Computed values

Within DFT-r2SCAN, a Ga atom (neighbours O at 1.81, 1.86, 1.87 and 1.92 Å; nearest metal Ga at 3.04 Å; 4.73 Å from the defect) at an O vacancy holding one H (charge 0; as H on metal; the missing O was bonded to 1 Ga and 3 Zn; nearest metals Zn at 1.8 Å, Zn at 1.9 Å, Ga at 1.9 Å, Ga at 2.9 Å and Zn at 3.0 Å) in amorphous gallium zinc oxide with an atomic Ga:Zn ratio of 1:1 (remark: not checked against measurements; a learned potential made the glass; it may ionize in a larger cell; this method's Ga and In couplings were 30 to 70% too small in two measured radicals; the isotropic part lacks core polarization; this form is never the stable one in HSE06) is found to have an isotropic hyperfine coupling a<sub>iso</sub> of gallium-69 of 141 MHz, a smallest-magnitude ⁶⁹Ga A-tensor principal value of 139 MHz, a principal ⁶⁹Ga hyperfine coupling constant of intermediate magnitude of 140 MHz and a largest-magnitude principal component of the gallium-69 hyperfine interaction of 145 MHz. A Ga atom (neighbours O at 1.89, 1.89 and 1.94 Å; nearest metal In at 2.99 Å; 1.88 Å from the defect) with the most spin in its sphere at an O vacancy holding one H (charge 0; as H on metal; the missing O was bonded to 2 In and 1 Ga; nearest metals Ga at 1.9 Å, In at 2.3 Å, Zn at 2.7 Å, In at 2.7 Å and In at 3.6 Å) in a-InGaZnO<sub>4</sub> model prepared by cooling at 270 K/ps was studied in HSE06 on r2SCAN geometries (remark: not checked against measurements; a learned potential made the glass; it may ionize in a larger cell; this method's Ga and In couplings were 30 to 70% too small in two measured radicals; the isotropic part lacks core polarization; this form is never the stable one in HSE06), where its isotropic hyperfine coupling a<sub>iso</sub> of gallium-69 equals 4215 MHz, its smallest-magnitude ⁶⁹Ga A-tensor principal value equals 4134 MHz, its principal ⁶⁹Ga hyperfine coupling constant of intermediate magnitude equals 4135 MHz and its largest-magnitude principal component of the gallium-69 hyperfine interaction equals 4377 MHz. The metal with the most spin at an O vacancy holding one H (charge 0; with one electron trapped on metals) in amorphous indium gallium oxide with an atomic In:Ga ratio of 1:5 was studied in DFT-r2SCAN (remark: not checked against measurements; a learned potential made the glass; this method's Ga and In couplings were 30 to 70% too small in two measured radicals; the isotropic part lacks core polarization; such forms are almost never the stable ones; some sites may ionize in a larger cell), where its isotropic ⁶⁹Ga hyperfine coupling, mean over 17 sites where that is Ga equals 2608 MHz, its minimum isotropic hyperfine coupling constant of ⁶⁹Ga over 17 sites where that is Ga equals 1089 MHz, its highest isotropic hyperfine constant a<sub>iso</sub> for ⁶⁹Ga of 17 sites where that is Ga equals 3895 MHz, its 1σ of the isotropic ⁶⁹Ga HFC over 17 sites where that metal is Ga equals 858 MHz, its isotropic ⁶⁹Ga hyperfine coupling (mean over the 13 sites where it's bonded to 3 O) equals 2730 MHz and its isotropic ⁶⁹Ga hyperfine coupling (mean over the 4 sites where it's bonded to 4 O) equals 2211 MHz.